Computed values

| Formula | Space group | Case | Theory | Remark | Result |
|---|---|---|---|---|---|
| H-terminated Si0.5Ge0.5(100)-(2×1) (one H per dimer atom) | - | O atom (in C4H12HfO4; bonded to C and Hf; O-C 1.40 Å, O-Hf 1.92 Å; one of 2 alike) of reacted Hf(OMe)4 (inserted into a surface Ge-Si bond), coverage 0.82 per nm² | r2SCAN+rVV10 | one random arrangement of the alloy; other products may be lower | height along the surface normal, measured from the adsorbate-free slab's topmost heavy atom 3.7 Å |
| amorphous InGaZnO4 generated with a cooling rate of 3 K/ps | - | Zn atom (bonded to 4 O at 1.97 to 2.02 Å), defect-free, quenched sample 4 | r2SCAN with semicore states | such values missed their lab check; a learned potential made the glass | nuclear quadrupole coupling constant C_Q of ⁶⁷Zn 26.3 MHz |
| Si(111), with one H on each top Si atom | - | etch step (*Si)2SiF2 → the surface without it + SiF2(g) (SiF2 leaving; once the site has reacted with 1 HF), 1.15 nm² cell | rev-vdW-DF2//r2SCAN+rVV10 | r2SCAN+rVV10 missed its lab check on barriers; no saddle was found | reaction barrier 2.65 eV |
| loss of one H atom from adsorbed CH2 to the Al/Co-terminated CoAl(110) surface, leaving CH* and H* | - | - | optB88-vdW//rev-vdW-DF2 | not checked against measurements | energy of reaction with all species adsorbed separately -0.65 eV |
| cubic ZnTe | - | As on the Te site | HSE06 | not checked against measurements | q_max (stable charge states) 0.00 e; minimum stable charge q_min -1 e |
| Ir | Fm-3m | interstitial C paired with Ti substituting for Ir, 108-site supercell, 3.39 Å apart, sharing 3 host neighbours, C beside 6 Ir | RPBE on rescaled r2SCAN geometries | not checked against measurements; the interaction reaches far, so further shells and periodic images may matter | binding energy of the complex (positive if association is favoured) 0.144 eV |
| amorphous In-Ga-Zn oxide (In:Ga:Zn = 1:3:6) | - | In atom (bonded to 5 O; 2.67 Å from the defect) at an O vacancy holding two H (charge +2; as one H on metal and a hydroxyl; the missing O was bonded to 1 Ga and 3 Zn; nearest metals Ga at 1.8 Å, Zn at 2.1 Å, Zn at 2.3 Å, Zn at 2.8 Å and Zn at 3.3 Å) | r²SCAN | such values missed their lab check, which had only other elements; a learned potential made the glass; the structure isn't a minimum in HSE06 | QCC C_Q for In-115 184 MHz; electric-field-gradient (EFG) asymmetry η 0.09 |
| gas-phase reaction e + WCl(OH) → W(OH) + Cl⁺ + 2e | - | - | PBE0-D3(BJ)//ωB97X-D3(BJ) | not checked against measurements; a ground state's spin is unsure | minimum energy thermochemically required for the reaction at 0 K 17.81 eV |
| 3C-GaP | - | Cr on the Ga site | DD-RSH-CAM | - | distance between Cr and its nearest neighbor P in the -2 charge state 2.38 Å; chromium displacement from the lattice site in the -2 charge state 0.04 Å |
| adsorbate-free Ru (0001) facet | - | surface Ru atom (bonded to 9 Ru, and to Cl of the adsorbate; level with the adsorbate-free surface's top heavy atom; one of 2 alike) beside intact adsorbed HfCl4, coverage 0.99 per nm² | r2SCAN ΔSCF on r2SCAN+rVV10 geometries | its lab check passed, but had no case like this | Fermi-referenced Ru 3d5/2 XPS binding energy calibrated to a single measured peak 279.77 eV; ΔBE(Ru 3d5/2) vs. the substrate peak -0.22 eV; Ru 3d5/2 initial-state shift vs. the substrate line -0.17 eV; ΔBE_final(Ru 3d5/2) vs. substrate peak -0.05 eV |
| Pca2₁ HfO2 with 9.38% Be on cation sites, compensated by vacancies on 4.69% of O sites | - | stress-free, one quasi-random Hf29Be3O61 cell | r²SCAN | not checked against measurements; the polar phase is strongly distorted; a more distorted form of the stress-free polar phase is lower | Hill-averaged bulk modulus 190 GPa; polycrystalline shear modulus in the Hill approximation 86 GPa |
| m-ZrO2 | - | Zr vacancy defect, net spin 1 μB at charge -1 and 0 μB at charge -2, in a metastable form at charge -1 | DD-r2SCAN | one charge is never the lowest (negative U); such barriers missed their lab check, and real ones can be far lower | classical e⁻ capture barrier (CCD curve crossing, q_initial = -1) 1.07 eV; nonradiative electron capture barrier in the Marcus approximation, charge state -1 before capture 0.62 eV |
| the aqueous half-reaction [Cu(C2F3O2)(H2O)5]⁺ + e⁻ ⇌ [Cu(C2F3O2)(H2O)3] + 2 H2O | - | ligand, in any protonation state: trifluoroacetate | ωB97M-V/C-PCM//B3LYP-D4 with no outer waters and a literature proton hydration energy | the same calculation in ωB97M-V/SMD missed its lab check | standard reduction potential E° versus the standard hydrogen electrode 0.61 V |
| amorphous indium gallium zinc oxide with an atomic ratio of In:Ga:Zn = 5:1:6 | - | Zn atom (bonded to 4 O; 3.82 Å from the defect) at an O vacancy (charge 0; the missing O was bonded to 2 In and 2 Zn; nearest metals Zn at 2.1 Å, In at 2.3 Å, Zn at 2.3 Å, In at 2.5 Å and Zn at 2.9 Å) | r²SCAN | such values missed their lab check; a learned potential made the glass; it may ionize in a larger cell | nuclear quadrupole coupling constant C_Q of ⁶⁷Zn 20.3 MHz; electric-field-gradient (EFG) asymmetry η 0.73 |
| Cl2 on an a-SiO2 surface with an OH density of 4.1 nm⁻² | - | coverage 0.69 per nm², intact | HSE06-D3//r2SCAN+rVV10 | the same calculation in r2SCAN+rVV10 missed its lab check; one small patch, and a learned potential made the glass; the surface is metastable, as it has a lower form | energy of adsorption, negative when adsorption is favorable -0.47 eV |
| Be–Fe pair (neutral atoms, isolated) | - | lowest electronic state found | scalar-relativistic r2SCAN | - | E(HOMO) at a distance of 0.35 Å -4.10 eV; E(HOMO) at a distance of 0.4 Å -3.36 eV; E(HOMO) at a distance of 0.45 Å -2.82 eV; E(HOMO) at a distance of 0.5 Å -2.47 eV; E(HOMO) at a distance of 0.6 Å -2.13 eV; E(HOMO) at a distance of 0.7 Å -2.05 eV |
| amorphous indium gallium zinc oxide with an atomic ratio of In:Ga:Zn = 4:1:1 | - | O atom (bonded to 3 In and 1 Ga at 2.05 to 2.29 Å), defect-free, quenched sample 1 | HSE06 on r2SCAN geometries | such values missed their lab check; a learned potential made the glass | ¹⁷O QCC (C_Q) -1.81 MHz |
| beta-Si3N4 | - | complex of H at an interstitial site and P on the Si site, net spin 0 μB at charge 0 and 1 μB at charge -1 | HSE06 | it has rearranged away from the named sites; one charge is never the lowest (negative U); such energies were too low in their lab check | Franck-Condon photoionization energy for electron release from charge -1 3.33 eV; vertical emission energy for recombination of a valence band hole with the defect in charge state -1 2.44 eV |
| TiSi2 | Fddd | F replacing Si at a stacking fault with (001) fault plane, with a shift of 1/4[110], axes b < a < c | r²SCAN | not checked against measurements; a lower structure may be missing | segregation energy at the site closest to the fault plane (negative = bound) -0.262 eV |
| CHCHCHCHCC on Mo(110) | - | - | r2SCAN+rVV10//rev-vdW-DF2 | the same calculation in rev-vdW-DF2 missed its lab check | formation energy ΔE_f with respect to gaseous CH4 and H2 4.95 eV |
| AlH2(OH2) + H channel of gas-phase AlH3(OH2) dissociation | - | - | B2GP-PLYP-D3(BJ)//ωB97X-D3(BJ) | not checked against measurements | BDE(0 K) 3.66 eV |
| the aqueous cleavage of the Si-N bond of Si(NH2)2(OH)-NHSiH3 (a cluster model of silicon nitride) by acid hydrolysis with H3O⁺ | - | 3 further explicit waters, etchant at 1 mol/L, an alternative to the lowest path found, associative path | DLPNO-CCSD(T)/CBS//B3LYP-D4 plus ωB97M-V/SMD solvation | this method missed its lab check; ωB97M-V's Si-N barriers are far below those from measured etch rates | ΔG‡(25 °C, largest rise from reactants or any earlier minimum) 84.0 kJ mol⁻¹ |
| hydroxylated m-HfO2(-111) surface (OH coverage: 2.3 nm⁻² terminal, 2.3 nm⁻² bridging) | - | band of the Hf-O stretch of OH bonded to two Hf (mixed with the skeletal bend at Hf bonded to three Cl and three O; one mode per cell) at the reacting site before the step O-H* + O-HfCl3* → (O)2HfCl2* + HCl (earlier: HfCl4 binds at O-H and loses Cl as HCl), 1.3 nm² cell | rev-vdW-DF2 | - | average length of the stretching bonds 2.159 Å |
| Pca2₁ HfO2 with 9.38% Cd on cation sites, compensated by vacancies on 4.69% of O sites | - | stress-free, one quasi-random Hf29Cd3O61 cell, single domain, axis 1 the long one and 3 along the polarization as counted from fluorite | r2SCAN+rVV10 | not checked against measurements | elastic tensor component C11 347 GPa; elastic tensor component C22 366 GPa; elastic tensor component C33 368 GPa; elastic tensor component C23 131 GPa; elastic tensor component C13 126 GPa; elastic tensor component C12 156 GPa |
| cleavage of the In–P bond by HBr in water for the InCl2(H2O)-PH2 cluster model of InP | - | 3 further explicit waters, etchant at 1 mol/L, its parts already together, a path on which the metal first binds the new group | LC-ωPBE-D3(BJ)/SMD//B3LYP-D4 | this method missed its lab check; includes the metal's uptake of water; the metal may hold too few waters | ΔG_PC relative to isolated reactants (T = 25 °C) -33.1 kJ mol⁻¹ |
| AlN(10-10), with one NH2 on each top Al and one H on each top N | - | band of the symmetric N-H stretch of weakly hydrogen-bonded NH2 bonded to Al (4 modes per cell) at the reacting site after the step N-H* + MoO2Cl2 → N-MoO2Cl* + HCl, 0.9 nm² cell | r2SCAN+rVV10 | the product may have lower forms | intensity-weighted average harmonic wavenumber 3439 cm⁻¹; harmonic frequency with H replaced by D 2492 cm⁻¹ |
| the reaction SiH3N(CH3)2* → N(CH3)2* + SiH3* on Si-terminated tetragonal MoSi2(112) precovered with 12.1 O per nm² | - | 1.24 nm² cell | r2SCAN+rVV10//rev-vdW-DF2 | the same calculation in rev-vdW-DF2 missed its lab check on clean surfaces' barriers; the layer has a lower arrangement that the search missed; the surface itself rearranges; may include a further rebuilding of the surface | transition-state energy relative to that on the clean surface, both referenced to the gas phase 0.77 eV |
| dissociative electron attachment to gas-phase ZnH(SH) yielding H⁻ and Zn(SH) | - | - | PBE0-D3(BJ)//ωB97X-D3(BJ) | not checked against measurements | minimum energy thermochemically required for the reaction at 0 K 2.60 eV |
| bare (0001) face of cobalt | - | HfCl4 adsorbed on a full inhibitor layer of 3-hexyne (bound by hexyne → C6H9* + ½ H2; 3.4 per nm²), less one molecule per cell,, 1.47 nm² cell, gas at 10 Pa | transition-state theory on optB88-vdW//r2SCAN+rVV10 | not checked against measurements; with estimated vibrations | base-10 logarithm of the equilibrium fractional coverage of the intact adsorbate at 250 °C, without reactions -6.0 |
| gas-phase dissociative ionization e⁻ + AlH(OMe)2 → AlH(OMe) + OCH3⁺ (rearranged) + 2 e⁻ | - | - | CCSD(T)//ωB97X-D3(BJ) | not checked against measurements | minimum energy thermochemically required for the reaction at 0 K 12.14 eV |
| pre-reactive complex for the protonolysis reaction Al(CH3)3 + H2O2 → Al(CH3)2(OOH) + CH4 in the gas phase | - | singlet | ωB97X-D3(BJ) | - | d(H–C) for the bond formed by the reaction 2.16 Å; MBO(H–C) for the bond formed during the reaction 0.06 |
| interstitial H near the interface of nitrided SiO2 on the polar faces of 4H-SiC | - | 1.5 Å into the amorphous SiO2 from interface 1, the Si face, (0001), of 4H-SiC against nitrided SiO2, bonded to 1 C at charge +2, bonded to 1 C at charge -1 | HSE06 | one site in one model; includes a wider rearrangement of the stack; not converged with the cell's size; this method missed its lab check | thermodynamic transition level ε(+1/0) relative to the 4H-SiC valence band maximum 1.57 eV; thermodynamic charge-transition level ε(+1/0) below the conduction-band minimum of 4H-SiC 1.57 eV; +1/0 CTL referenced to the VBM of amorphous SiO2 4.11 eV; (+1/0) charge transition level below the CBM of amorphous SiO2 3.36 eV |